formula & symmetry & case & theory & remark & top optical phonon [cm-1] \\
\hline
ordered Ge$_{0.4375}$Si$_{0.5625}$ & P3m1, No. 156 & - & DFT-PBEsol & without LO-TO splitting & 483 \\
Ni$_{3}$Sn & I4/mmm, No. 139 & under biaxial strain of -1% in the (110) plane & PET-MAD-S 1.6 (machine-learned potential) & without LO-TO splitting & 265 \\
Rb$_{2}$AuCuSe$_{2}$ & C2/m, No. 12 & uniaxially strained by +2% along [100] & DFT-r2SCAN & without LO-TO splitting & 306 \\
Ta$_{2}$Nb$_{2}$CN & P3m1, No. 156 & under biaxial strain of -2% in the (11$\bar{2}$0) plane & DFT-PBEsol & without LO-TO splitting & 700 \\
CsKCaH$_{4}$ & I4mm, No. 107 & - & DFT-r2SCAN & without LO-TO splitting & 1138 \\
calcium metatantalate & C2/m, No. 12 & - & SevenNet-l3i5 (machine-learned potential) & without LO-TO splitting & 824 \\
K2TlCl3 & Immm & - & DFT (LDA) & without LO-TO splitting & 164 \\
omega-phase niobium metal & - & uniaxially strained by +3% along [1$\bar{1}$00] & DFT-r2SCAN & without LO-TO splitting & 194 \\
Ca$_{4}$La$_{4}$IrRu & I4/mmm, No. 139 & (001)-plane biaxial strain: +1%, cell clamped out of plane & DFT-r2SCAN & without LO-TO splitting & 206 \\
Cs$_{2}$AgRhH$_{6}$ & P$\bar{3}$m1, No. 164 & - & PET-OMAD-S (machine-learned potential) & without LO-TO splitting & 1830 \\
Y2InGaN4 & Amm2 & - & DFT-r2SCAN & without LO-TO splitting & 598 \\
antiperovskite Mn4N & Pm-3m & +1% uniaxial strain along [001] & DFT-HSE06 & without LO-TO splitting & 561 \\
Mg4Si3GeN8 & P1 & -1.2% uniaxial strain along [010] & DFT-PBEsol & without LO-TO splitting & 920 \\
C2GeSi7 & R3m & - & DFT-PBEsol & without LO-TO splitting & 716 \\
ordered Si$_{0.5}$Ge$_{0.375}$Sn$_{0.125}$ & Cm, No. 8 & (001)-plane biaxial strain: -3%, cell clamped out of plane & PET-OMAD-S (machine-learned potential) & without LO-TO splitting & 510 \\
sodium indate & R$\bar{3}$m, No. 166 & - & DFT-r2SCAN & without LO-TO splitting & 494 \\